Computed values

Ca₂₃CeW₇PoO₄₈ [P-1, #2] was studied in DFT-r2SCAN, where its density equals 5.27 g/cm³, its energy above competing phases equals 32 meV/atom and its cohesive energy equals 6.07 eV/atom.

LiMn₂Si [F-43m, #216] was studied in DFT-r2SCAN, where its largest atomic moment equals 3.69 μB, its magnetisation equals 0.23 T and its size of the spin polarisation at Fermi level equals 100 %.

Hg4CdTe5 [P3m1] was studied in r²SCAN+rVV10, where its energy of formation equals -0.22 eV/atom.

Within HISS, SiC [Cmc2₁, #36] is found to have a calculated band gap by HISS of 3.85 eV and a calculated excess of the least direct gap over the band gap by HISS of 0.05 eV. In experiments on SiC (6H, P63mc), the band gap is 2.9 eV (298 K).

Zr₃InC₂Bi [P2/m, #10] was studied in DFT-r2SCAN, where its shear modulus equals 55 GPa and its Young's modulus equals 142 GPa.

ordered K₀.₅Na₀.₅Ir₂ZnGe₂ [Pmma, #51] was studied in r²SCAN+rVV10, where its density equals 9.26 g/cm³, its energy above competing phases equals 35 meV/atom, its cohesive energy equals 4.64 eV/atom and its states at Fermi level equals 0.31 per eV per atom.

Within DFT-r2SCAN, ErPt₅Al₂ [I4/mmm, #139] is found to have a bulk modulus of 198 GPa.

The (11-20) surface plane of LiZr₂O₃ [P6₃/mcm, #193] was studied in DFT-r2SCAN, where its surface energy equals 1.62 J/m2.

Sr₅Nb₂O₁₀ [C222₁, #20] was studied in DFT-r2SCAN, where its volume equals 15.4 Å³/atom.

BaAc₇Sb₅Te₂Se [P4/mmm, #123] was studied in r²SCAN+rVV10, where its bulk modulus equals 53 GPa.

NaBeN [Cmce] was studied in r²SCANh, where its calculated least direct gap equals 2.46 eV, its density equals 2.38 g/cm³ and its energy above competing phases equals -45 meV/atom.

Within DFT-r2SCAN, CuAu11 [Cmcm] is found to have a net moment of 0.00 μB/atom.

Within r²SCAN+rVV10, LaIr₃ [P6₃/mmc, #194] is found to have a density of 16.24 g/cm³, a cohesive energy of 7.32 eV/atom and a states at Fermi level of 0.734 per eV per atom.

Within DFT-r2SCAN, a neutral Mn-site vacancy (v_{Mn}) in MnV₂Se₃ [P6₃/mcm, #193] is found to have a change of the net moment by a vacancy of 3.59 μB.

Pb4B6O13 [I-43m] was studied in DFT-r2SCAN, where its mean electron mass equals 0.55 m_e.

Within SCAN, W₂Be₃Si [P6₃/mmc, #194] is found to have a volume of 10.8 Å³/atom.

BaTb₂O₄ [Cmcm, #63] was studied in DFT-r2SCAN, where its energy of formation equals -3.54 eV/atom.

Within DFT-r2SCAN, AgMg6GaSe8 [F-43m] is found to have a volume of 26.2 Å³/atom.

Within G0W0 with spin-orbit coupling, ordered CaHf₀.₅Zr₀.₅O₃ [R3, #146] is found to have a calculated band gap of 7.38 eV.

KCa₂Ni₂Os₄P₆ [I4/mmm, #139] was studied in DFT-r2SCAN, where its volume equals 17.0 Å³/atom.

A neutral N-site vacancy (VN) in Be₃TaN₃ [P-6m2, #187] (N-rich) was studied in DFT-r2SCAN, where its defect formation energy equals 4.39 eV.

B1 RbF was studied in r²SCAN+rVV10, where its net moment equals 0.00 μB/atom.

AlSiSe [R-3m, #166] was studied in r²SCAN+rVV10, where its net moment equals 0.00 μB/atom.

Mn₃FeCo₄Sb₂ [R-3m, #166] was studied in DFT-r2SCAN, where its density equals 9.01 g/cm³, its energy above competing phases equals 111 meV/atom, its cohesive energy equals 3.93 eV/atom and its states at Fermi level equals 0.26 per eV per atom.

SrCu₂O₂ [I4₁/amd, #141] was studied in DFT-r2SCAN, where its bulk modulus equals 83 GPa.

The (001) surface of Mg5Pd6Bi [P4/mmm] was studied in DFT-r2SCAN, where its surface energy equals 0.61 J/m2.

The (20-1) surface plane of Sm₄RhSn₄ [C2/m, #12] was studied in DFT-r2SCAN, where its surface energy equals 0.91 J/m2.

Ta₂Co₂AlSb [I-42d, #122] was studied in DFT-r2SCAN, where its energy of formation equals -0.35 eV/atom.

Within r²SCANh, Cu₅GaSi₂Se₈ [P1, #1] is found to have a calculated band gap with spin-orbit coupling of 0.75 eV, a density of 5.31 g/cm³ and an energy above competing phases of 27 meV/atom.

Ta₄Co₆Rh₅Ir [I-4m2, #119] was studied in DFT-r2SCAN, where its volume equals 13.4 Å³/atom.

Within r²SCAN+U, Ni₆TeO₈ [Fm-3m, #225] is found to have a largest atomic moment of 1.68 μB, a magnetisation of 0.00 T and a lead of parallel spins over the best other order of -96 meV per magnetic atom.

Within DFT-HSE06, tetragonal Ba₂MgSi₂O₇ is found to have a calculated band gap of 6.26 eV. Measurements on Ba2MgSi2O7 (phase not stated) find a band gap of 7.44 eV (approximate, host of Eu-doped phosphor, photoluminescence excitation).